When a Hf atom occupying an Al lattice site next to a Ti atom occupying an Al lattice site in wurtzite AlN (charge +1, spin 1/2, about Cs symmetry, nucleus: Al with 4 N at 1.86 to 1.89 Å, 3.24 Å from the atom with the most spin, mean of 2 alike) is calculated with DD-PBE0 on HSE06 geometries, the quadrupole coupling constant CQ(²⁷Al) is -3.28 MHz and the spin density integrated over the atom's Voronoi cell is 0.004 electrons.